Relaxed structures from a DFT study of the reaction SiCl4* → SiCl3* + Cl* on Si-terminated PtSi(011) (axes b < a < c) precovered with 3.8 PF3 per nm²

They can include metastable forms and reference structures, such as a clean host or a free molecule. Learned potentials proposed many of the starting structures, and made any amorphous part.

A slab (F18P6Pt48Si48), relaxed in rev-vdW-DF2 with the first 48 atoms held:
120
Lattice="13.2958 0 0 -5.9615 11.8844 0 0 0 27.5" pbc="T T F"
Si 6.135 1.099 6
Si 12.101 1.52 6
Si 1.321 4.07 6
Si 7.286 4.491 6
Si -3.494 7.041 6
Si 2.472 7.462 6
Si 4.988 10.012 6
Si -2.342 10.433 6
Pt 3.877 0.831 6.859
Pt 8.06 2.352 6.859
Pt -0.938 3.802 6.859
Pt 3.245 5.323 6.859
Pt 7.544 6.773 6.859
Pt -1.569 8.294 6.859
Pt 2.729 9.744 6.859
Pt 6.912 11.265 6.859
Pt 10.164 0.376 7.21
Pt 1.167 1.826 7.21
Pt 5.35 3.347 7.21
Pt 9.648 4.797 7.21
Pt 0.535 6.318 7.21
Pt 4.834 7.768 7.21
Pt -4.279 9.289 7.21
Pt 0.019 10.739 7.21
Si 7.906 0.108 8.069
Si 10.422 2.658 8.069
Si 3.091 3.079 8.069
Si 5.607 5.629 8.069
Si -1.723 6.051 8.069
Si 0.793 8.601 8.069
Si 6.758 9.022 8.069
Si -4.021 11.572 8.069
Si 4.608 0.151 9.099
Si 7.124 2.701 9.099
Si -0.206 3.122 9.099
Si 2.31 5.672 9.099
Si 8.275 6.093 9.099
Si -2.505 8.643 9.099
Si 3.461 9.065 9.099
Si 5.977 11.615 9.099
Pt 0.567 0.984 9.958
Pt 4.866 2.433 9.958
Pt 9.049 3.955 9.958
Pt 0.051 5.405 9.958
Pt 4.234 6.926 9.958
Pt 8.533 8.376 9.958
Pt -0.58 9.897 9.958
Pt 3.719 11.347 9.958
Pt 6.333 4.914 10.233
Pt 1.568 7.897 10.226
Pt -3.277 10.858 10.248
Pt 6.942 0.484 10.284
Pt 11.174 1.954 10.258
Pt 2.12 3.428 10.263
Pt -2.67 6.4 10.265
Pt 5.786 9.394 10.334
Si 6.531 7.211 11
Si -0.676 7.599 11.037
Si 2.894 1.28 11.065
Si 8.955 1.613 11.148
Si 1.671 10.221 11.052
Si 7.792 10.555 11.081
Si -1.959 4.25 11.154
Si 4.08 4.606 11.202
Si 9.186 7.508 12.237
Si -0.467 1.248 12.264
Si 5.643 1.442 12.266
Si 8.117 4.053 12.281
Si 0.792 4.567 12.296
Si 4.363 10.479 12.265
Si 3.352 7.3 12.38
Si -1.465 10.088 12.385
Pt 0.97 6.883 12.9
Pt 1.582 2.382 13.009
Pt 5.754 3.821 12.956
Pt 7.277 6.26 13.031
Pt 3.634 0.325 13.125
Pt 10.55 0.943 13.076
Pt 10.049 5.293 13.084
Pt -1.845 7.788 13.06
Pt 2.326 9.417 13.128
Pt -3.961 9.793 13.076
Pt 7.83 1.77 13.239
Pt 6.621 10.787 13.152
Pt -1.178 3.413 13.269
Pt 3.127 4.854 13.514
Si 1.307 0.103 13.895
Si 5.103 6.351 13.916
Si 7.253 8.537 13.931
Si 3.98 2.559 14.06
Pt 0.248 11.127 14.081
Si 9.802 3.089 14.206
Si -0.938 5.806 14.155
Si 2.725 11.555 14.197
Si 0.12 8.701 14.319
Pt 4.835 8.704 14.311
P 2.661 5.043 15.736
P 0.794 0.751 16.032
F 9.289 6.897 16.038
P 7.979 7.733 15.98
P -0.712 7.256 16.16
P -0.326 11.689 16.163
F -0.502 1.582 16.272
F 1.288 4.556 16.335
F 2.744 6.458 16.406
P 4.343 9.397 16.35
F -1.772 8.374 16.625
F -1.82 11.483 16.642
F 5.844 1.272 16.707
F 3.616 4.283 16.733
F 7.008 6.752 16.708
F 1.85 1.625 16.781
F 2.878 9.448 16.934
F 4.863 10.798 16.881
F -1.415 6.133 17.103
F 8.248 8.755 17.134
F -5.374 11.5 17.085
F 0.457 7.503 17.221
F 0.378 10.917 17.341
F 4.976 8.522 17.51
